[HSE06-D3(BJ)//r2SCAN+rVV10] amorphous Si3N4 with surface densities of 4.3 NH2 and 4.3 NH per nm², reaction [C8H17O3P]H* + HfCl4 → [C8H17O3P]HfCl3* + HCl at a full inhibitor layer of octylphosphonic acid (bound by OctPO3H2 + NH2* → PC8H18O3* + NH3; 4.3 per nm²), in-plane cell area 1.16 nm² (remark: not checked against measurements; a chelated product may be lower; its edge-sharing tetrahedra may be unusually reactive; one patch of a glass that a learned potential made; the slab has a lower form): reaction energy from the separated reactants to the separated products = 0.48 eV
[r2SCAN+rVV10] amorphous MoO3 with 4.1 × 10¹⁴ OH/cm² (model of Mo native oxide), reaction O-H* + RuCp2 → O-Ru(C5H5)* + CpH (RuCp2 = bis(cyclopentadienyl)ruthenium), in-plane cell area 1.46 nm² (remark: not checked against measurements; one patch of a glass that a learned potential made): reaction energy from the separated reactants to the separated products = 0.47 eV
[rev-vdW-DF2//r2SCAN+rVV10] bare Ru(0001), reaction C3H8ClSi* + H2O → SiMe3Cl + OH* at a full inhibitor layer of chlorotrimethylsilane (bound by SiMe3Cl → SiC3H8Cl* + ½ H2; 2.5 per nm²), 1.57 nm² cell (remark: r2SCAN+rVV10 missed its lab check on layers' densities and losses; other bonds change too; some of the layer's molecules broke further as it was packed): reaction energy with the products still adsorbed, referenced to the separated reactants = -0.99 eV, reaction energy from the separated reactants to the separated products = -0.33 eV, E_des of the gaseous product = 0.66 eV
[r2SCAN+rVV10] H-terminated Si(110) (one H per top-layer Si atom), reaction Ru(dmbd)(CO)3 → Ru(dmbd)(CO)2* + CO (Ru(dmbd)(CO)3 = tricarbonyl(2,3-dimethylbutadiene)ruthenium), in-plane cell area 1.25 nm² (remark: not checked against measurements): reaction energy with the products still adsorbed, referenced to the separated reactants = 0.78 eV, reaction energy from the separated reactants to the separated products = 0.92 eV, E_des of the gaseous product = 0.14 eV
[rev-vdW-DF2//r2SCAN+rVV10] wurtzite ZnO(0001) surface hydroxylated with 5.6 OH/nm² at bridging sites, reaction Hf(NEtMe)4 → Hf(NEtMe)3* + NEtMe* (with further changes of bonds; Hf(NEtMe)4 = tetrakis(ethylmethylamido)hafnium), in-plane cell area 1.08 nm² (remark: not checked against measurements; other bonds change too; the polar slab has an unscreened field): energy of the adsorbed products relative to the separated reactants, with surface annealing = -3.30 eV
[rev-vdW-DF2//r2SCAN+rVV10] bare W(110), reaction [C6H6N]* + HfI4 → I* + [C6H6N]HfI3* at a full inhibitor layer of aniline (bound by aniline → C6H6N* + ½ H2; 2.7 per nm²), 1.48 nm² cell (remark: not checked against measurements): reaction energy with the products still adsorbed, referenced to the separated reactants = -1.32 eV
[r2SCAN+rVV10] OH-terminated a-WO3 (4.1 OH/nm²) as a model for tungsten native oxide, reaction O-H* + MoCl5 → O-MoCl4* + HCl at a full inhibitor layer of ethanol (bound by EtOH + OH* → C2H5O* + H2O; 3.4 per nm²), less one molecule per cell,, in-plane cell area 1.46 nm² (remark: not checked against measurements; one patch of a glass that a learned potential made): reaction energy from the separated reactants to the separated products = 0.70 eV
[HSE06-D3(BJ)//r2SCAN+rVV10] 4H-SiC(0001), with one H on each top Si atom, reaction Si-H* + Mo(PhEt)2 → Si-Mo(PhEt)(PhEt·H)* (Mo(PhEt)2 = bis(ethylbenzene)molybdenum), 0.98 nm² cell (remark: not checked against measurements; a structure isn't fully relaxed; on the hexagonally stacked one of this polytype's two terraces; other bonds change too): reaction energy with the products still adsorbed, referenced to the separated reactants = 1.95 eV
[r2SCAN+rVV10] bare TiN(100) slab, reaction MoCl5 → MoCl4* + Cl* at a full inhibitor layer of acetone (bound by acetone → C3H5O* + ½ H2; 3.4 per nm²), less one molecule per cell,, in-plane cell area 1.78 nm² (remark: not checked against measurements): reaction energy with the products still adsorbed, referenced to the separated reactants = -3.47 eV
[rev-vdW-DF2//r2SCAN+rVV10] OH-terminated amorphous SiO2 (4.1 OH nm⁻²), reaction O-H* + HfCl4 → O-HfCl3* + HCl at a full inhibitor layer of (dimethylamino)dimethyl(octyl)silane (bound by SiMe2(nOct)(NMe2) + H* → SiC10H23* + C2H7N; 2.8 per nm²), less one molecule per cell,, in-plane cell area 1.45 nm² (remark: not checked against measurements; one patch of a glass that a learned potential made; the reference layer relaxed to a lower form; the slab has a lower form): reaction energy with the products still adsorbed, referenced to the separated reactants = -0.03 eV
[optB88-vdW//r2SCAN+rVV10] hydroxylated rutile SnO2(110) surface, terminal OH density 4.7 nm⁻² and bridging OH density 4.7 nm⁻², reaction O-H* + MoO2Cl2 → O-MoO2Cl* + HCl, in-plane cell area 1.29 nm² (remark: not checked against measurements; sensitive to the slab's thickness): reaction energy with the products still adsorbed, referenced to the separated reactants = -0.49 eV, reaction energy from the separated reactants to the separated products = -0.24 eV, E_des of the gaseous product = 0.25 eV
[rev-vdW-DF2//r2SCAN+rVV10] amorphous HfO2 with 6.7 OH per nm², reaction [C6H6N]* + GaCl3 → Cl* + [C6H6N]GaCl2 at a full inhibitor layer of aniline (bound by aniline + OH* → C6H6N* + H2O; 4.2 per nm²), 1.19 nm² cell (remark: not checked against measurements; in the adsorbed product the ligand only bridges to the surface; one patch of a glass that a learned potential made): reaction energy with the products still adsorbed, referenced to the separated reactants = -1.07 eV